Computed values

* LiAgAl2Sn2Se8 (Imm2), +1.5% uniaxial strain along [001]: hybrid DFT (HSE06) strong optical absorption onset E_onset at 10 μm⁻¹ 2.812 eV, reflectance at 589 nm 24.16 %, n at 589 nm 2.874, extinction coefficient κ (λ = 589 nm) 0.386, n at 193 nm 2.268, extinction coefficient κ (λ = 193 nm) 2.388
* FrRbK2Cl4 (P2/m, no. 10), same cell size and shape as CsRbK2Cl4: DFT (PBEsol) strong optical absorption onset E_onset at 10 μm⁻¹ 5.757 eV, reflectance at 589 nm 6.623 %, n at 589 nm 1.693, extinction coefficient κ (λ = 589 nm) 0.000, n at 193 nm 2.086, extinction coefficient κ (λ = 193 nm) 0.328
* YInTa2O8 (P2, no. 3), same cell size and shape as LaYTa2O8: DFT (PBEsol) strong optical absorption onset E_onset at 10 μm⁻¹ 3.698 eV, reflectance at 589 nm 16.82 %, n at 589 nm 2.391, extinction coefficient κ (λ = 589 nm) 0.000, n at 193 nm 1.840, extinction coefficient κ (λ = 193 nm) 1.196
* Sc4In3N7 (I4/mmm, no. 139): DFT (PBEsol) strong optical absorption onset E_onset at 10 μm⁻¹ 2.538 eV, reflectance at 589 nm 30.51 %, n at 589 nm 3.416, extinction coefficient κ (λ = 589 nm) 0.404, n at 193 nm 2.704, extinction coefficient κ (λ = 193 nm) 1.837
* MgZn5S6 (C222, no. 21), -3% [001] uniaxial strain: DFT (PBEsol) strong optical absorption onset E_onset at 10 μm⁻¹ 3.701 eV, reflectance at 589 nm 20.93 %, n at 589 nm 2.687, extinction coefficient κ (λ = 589 nm) 0.004, n at 193 nm 2.302, extinction coefficient κ (λ = 193 nm) 2.145
* ordered Hf0.5Zr0.5Mo2O8 (C2, no. 5), -0.5% equibiaxial strain in (001): hybrid DFT (HSE06) strong optical absorption onset E_onset at 10 μm⁻¹ 4.715 eV, reflectance at 589 nm 14.74 %, n at 589 nm 2.247, extinction coefficient κ (λ = 589 nm) 0.000, n at 193 nm 2.411, extinction coefficient κ (λ = 193 nm) 1.535
* Zr2Pd2InP (I-42d, no. 122): hybrid DFT (HSE06) strong optical absorption onset E_onset at 10 μm⁻¹ 1.448 eV, reflectance at 589 nm 49.18 %, n at 589 nm 4.904, extinction coefficient κ (λ = 589 nm) 1.934, n at 193 nm 1.890, extinction coefficient κ (λ = 193 nm) 2.402
* Al4NPAs2 (P-4m2): hybrid DFT (HSE06) strong optical absorption onset E_onset at 10 μm⁻¹ 3.234 eV, reflectance at 589 nm 24.95 %, n at 589 nm 2.995, extinction coefficient κ (λ = 589 nm) 0.055, n at 193 nm 2.387, extinction coefficient κ (λ = 193 nm) 2.871
* YAlPAs (Cm, no. 8): hybrid DFT (HSE06) strong optical absorption onset E_onset at 10 μm⁻¹ 2.055 eV, reflectance at 589 nm 37.58 %, n at 589 nm 4.080, extinction coefficient κ (λ = 589 nm) 0.581, n at 193 nm 1.806, extinction coefficient κ (λ = 193 nm) 2.319
* ordered HgBeS1.5Te0.5 (Cm, no. 8): hybrid DFT (HSE06) strong optical absorption onset E_onset at 10 μm⁻¹ 2.923 eV, reflectance at 589 nm 23.52 %, n at 589 nm 2.878, extinction coefficient κ (λ = 589 nm) 0.116, n at 193 nm 2.740, extinction coefficient κ (λ = 193 nm) 1.698
* LuCuO3 (Pbcm, no. 57): DFT (r2SCAN) strong optical absorption onset E_onset at 10 μm⁻¹ 1.545 eV, reflectance at 589 nm 36.67 %, n at 589 nm 2.712, extinction coefficient κ (λ = 589 nm) 1.830, n at 193 nm 1.949, extinction coefficient κ (λ = 193 nm) 0.454
* Cd5HgSTe5 (Pmm2, no. 25): GW (G0W0 from HSE06) strong optical absorption onset E_onset at 10 μm⁻¹ 2.554 eV, reflectance at 589 nm 25.45 %, n at 589 nm 2.990, extinction coefficient κ (λ = 589 nm) 0.353, n at 193 nm 1.826, extinction coefficient κ (λ = 193 nm) 1.803
* Ga2AlN2P (Imm2, no. 44), -0.5% equibiaxial strain in (010): DFT (r2SCAN) strong optical absorption onset E_onset at 10 μm⁻¹ 3.401 eV, reflectance at 589 nm 22.85 %, n at 589 nm 2.831, extinction coefficient κ (λ = 589 nm) 0.049, n at 193 nm 2.654, extinction coefficient κ (λ = 193 nm) 1.829
* krypton (Kr) (P6_3/mmc, no. 194): HSE06+D3 strong optical absorption onset E_onset at 10 μm⁻¹ 9.239 eV, reflectance at 589 nm 2.225 %, n at 589 nm 1.351, extinction coefficient κ (λ = 589 nm) 0.000, n at 193 nm 1.427, extinction coefficient κ (λ = 193 nm) 0.000; vs measured: Kr (solid, Fm-3m): refractive index 1.346 (at 546.1 nm, solid at the triple point)
* CaSbO3 (R-3, no. 148): r²SCAN+D3(BJ) strong optical absorption onset E_onset at 10 μm⁻¹ 2.495 eV, reflectance at 589 nm 20.20 %, n at 589 nm 2.632, extinction coefficient κ (λ = 589 nm) 0.000, n at 193 nm 2.049, extinction coefficient κ (λ = 193 nm) 1.069
* ordered GaSb0.6As0.4 (C2, no. 5): DFT (PBEsol) strong optical absorption onset E_onset at 10 μm⁻¹ 1.444 eV, reflectance at 589 nm 43.89 %, n at 589 nm 4.013, extinction coefficient κ (λ = 589 nm) 1.865, n at 193 nm 0.819, extinction coefficient κ (λ = 193 nm) 2.358
* chalcopyrite CuBSe2, -4.5% equibiaxial strain in (001): DFT (r2SCAN) strong optical absorption onset E_onset at 10 μm⁻¹ 2.661 eV, reflectance at 589 nm 30.83 %, n at 589 nm 3.497, extinction coefficient κ (λ = 589 nm) 0.000, n at 193 nm 2.733, extinction coefficient κ (λ = 193 nm) 1.679
* tetragonal strontium stannate, at 1.5 GPa: DFT (PBEsol) strong optical absorption onset E_onset at 10 μm⁻¹ 3.546 eV, reflectance at 589 nm 14.23 %, n at 589 nm 2.212, extinction coefficient κ (λ = 589 nm) 0.000, n at 193 nm 2.527, extinction coefficient κ (λ = 193 nm) 0.713
* Zn3Se2Te (I-4m2, no. 119), +3% strain along the [100] axis, no transverse cell relaxation: DFT (PBEsol) strong optical absorption onset E_onset at 10 μm⁻¹ 2.409 eV, reflectance at 589 nm 28.54 %, n at 589 nm 3.267, extinction coefficient κ (λ = 589 nm) 0.283, n at 193 nm 1.801, extinction coefficient κ (λ = 193 nm) 2.215
* TeSe2 (P4_12_12, no. 92): HSE12 strong optical absorption onset E_onset at 10 μm⁻¹ 1.881 eV, reflectance at 589 nm 47.79 %, n at 589 nm 5.099, extinction coefficient κ (λ = 589 nm) 1.367, n at 193 nm 0.845, extinction coefficient κ (λ = 193 nm) 1.647
* MgLiCuSnSTe3 (P1, no. 1): DFT (PBEsol) strong optical absorption onset E_onset at 10 μm⁻¹ 1.288 eV, reflectance at 589 nm 25.80 %, n at 589 nm 2.834, extinction coefficient κ (λ = 589 nm) 0.759, n at 193 nm 1.537, extinction coefficient κ (λ = 193 nm) 2.080
* thortveitite-type scandium pyrogermanate (C2/m, no. 12), at 3 GPa: r²SCAN50 strong optical absorption onset E_onset at 10 μm⁻¹ 10.15 eV, reflectance at 589 nm 6.151 %, n at 589 nm 1.660, extinction coefficient κ (λ = 589 nm) 0.000, n at 193 nm 1.772, extinction coefficient κ (λ = 193 nm) 0.000; vs measured: Sc2Ge2O7 (C2/m) at ambient pressure: refractive index 1.847
* ordered Sn0.75Ge0.25Te (P2/c, no. 13): SCAN+rVV10 strong optical absorption onset E_onset at 10 μm⁻¹ 0.594 eV, reflectance at 589 nm 74.68 %, n at 589 nm 2.971, extinction coefficient κ (λ = 589 nm) 5.583, n at 193 nm 1.588, extinction coefficient κ (λ = 193 nm) 1.788
* CuSiSbS (R3m): PBE0 strong optical absorption onset E_onset at 10 μm⁻¹ 2.874 eV, reflectance at 589 nm 28.58 %, n at 589 nm 3.298, extinction coefficient κ (λ = 589 nm) 0.000, n at 193 nm 2.017, extinction coefficient κ (λ = 193 nm) 1.866
* zincblende magnesium selenide, +3% (001) biaxial strain, out-of-plane dimension fixed: mTASK strong optical absorption onset E_onset at 10 μm⁻¹ 6.472 eV, reflectance at 589 nm 8.366 %, n at 589 nm 1.814, extinction coefficient κ (λ = 589 nm) 0.000, n at 193 nm 2.417, extinction coefficient κ (λ = 193 nm) 0.146; vs measured: unstrained MgSe (phase not stated): refractive index 2.48 (at 589 nm)
* PbGaF5 (C2/c, no. 15): DFT (r2SCAN) strong optical absorption onset E_onset at 10 μm⁻¹ 5.769 eV, reflectance at 589 nm 5.353 %, n at 589 nm 1.602, extinction coefficient κ (λ = 589 nm) 0.000, n at 193 nm 1.686, extinction coefficient κ (λ = 193 nm) 0.774
* SnSeO5 (C2/c, no. 15), at 6 GPa: BEEF-vdW strong optical absorption onset E_onset at 10 μm⁻¹ 3.754 eV, reflectance at 589 nm 11.88 %, n at 589 nm 2.052, extinction coefficient κ (λ = 589 nm) 0.000, n at 193 nm 2.036, extinction coefficient κ (λ = 193 nm) 0.662
* NaHSe (P4/nmm), on the lattice of NaHS: HSE06+D3 strong optical absorption onset E_onset at 10 μm⁻¹ 5.526 eV, reflectance at 589 nm 9.562 %, n at 589 nm 1.895, extinction coefficient κ (λ = 589 nm) 0.000, n at 193 nm 2.635, extinction coefficient κ (λ = 193 nm) 0.730
* CuAu-ordered copper indium sulfide, +0.8% equibiaxial strain in (001): DFT (r2SCAN) strong optical absorption onset E_onset at 10 μm⁻¹ 1.894 eV, reflectance at 589 nm 25.80 %, n at 589 nm 2.865, extinction coefficient κ (λ = 589 nm) 0.711, n at 193 nm 2.066, extinction coefficient κ (λ = 193 nm) 1.955; vs measured: unstrained CuInS2 (chalcopyrite, I-42d): refractive index 2.6
* In5BAs6 (Pm), +2% biaxial strain in the (001) plane: TASK strong optical absorption onset E_onset at 10 μm⁻¹ 1.809 eV, reflectance at 589 nm 34.29 %, n at 589 nm 3.659, extinction coefficient κ (λ = 589 nm) 0.753, n at 193 nm 1.692, extinction coefficient κ (λ = 193 nm) 2.255
* IrSbTe (Pmn2_1, no. 31): LAK strong optical absorption onset E_onset at 10 μm⁻¹ 1.727 eV, reflectance at 589 nm 48.42 %, n at 589 nm 5.081, extinction coefficient κ (λ = 589 nm) 1.558, n at 193 nm 1.584, extinction coefficient κ (λ = 193 nm) 2.378
* Al2GeS (I-42d), at 2 GPa: DFT (PBEsol) strong optical absorption onset E_onset at 10 μm⁻¹ 2.022 eV, reflectance at 589 nm 40.02 %, n at 589 nm 4.356, extinction coefficient κ (λ = 589 nm) 0.599, n at 193 nm 1.539, extinction coefficient κ (λ = 193 nm) 2.245